First-principles data

[PET-OMat-S (machine-learned potential)] ScMnSn intermetallic (Pnma, No. 62): E_f = -0.3 eV atom⁻¹
[BLYP] TiVO4 (Pmc21) (remark: doubtful: it includes the strain energy of another functional's geometry): E_f = -3.0 eV atom⁻¹
[PBEsol] SrLi2Ag intermetallic (Cmcm, No. 63): E_f = -0.1 eV atom⁻¹
[LDA] SrMg6Al2 intermetallic (P4/mmm, No. 123) (remark: doubtful: it includes the strain energy of another functional's geometry): E_f = -0.1 eV atom⁻¹
[r²SCAN] SrRh2Si2 (I4/mmm): E_f = -1.0 eV atom⁻¹
[r²SCAN] ordered Cd0.75Zn0.25O (Cmmm, No. 65): E_f = -1.3 eV atom⁻¹
[MACE-MPA-0 (machine-learned potential)] In2Sn7 intermetallic (P-31m, No. 162): E_f = 0.0 eV atom⁻¹
[SCAN] MgBePbSiAs4 (C2, No. 5) (remark: doubtful: it includes the strain energy of another functional's geometry): E_f = -0.2 eV atom⁻¹
[HSE06] W2MoSiC4 (P3m1, No. 156), P3m1 ordering, 30% unlike pairs (remark: doubtful: it includes the strain energy of another functional's geometry): E_f = 0.5 eV atom⁻¹
[RPA@r2SCAN] SrHOCl (P3m1): E_f = -2.3 eV atom⁻¹
[HSE06] sodium tetraselenophosphate (Pmn21, No. 31): E_f = -0.8 eV atom⁻¹
[PBEsol] La4Zn4Mg3In intermetallic (Pm, No. 6): E_f = -0.3 eV atom⁻¹
[SevenNet-0 (machine-learned potential)] cesium ruthenium fluoride Cs2RuF6 (Fm-3m, No. 225): E_f = -2.3 eV atom⁻¹
[WC] TaNbV2Cr2 (Imm2) (remark: doubtful: it includes the strain energy of another functional's geometry): E_f = -0.1 eV atom⁻¹
[PBEsol] Ga4Se3S2 (C2/m, No. 12): E_f = -0.5 eV atom⁻¹
[r²SCAN] cesium lead chloride Cs2PbCl4 (C2/m, No. 12): E_f = -1.9 eV atom⁻¹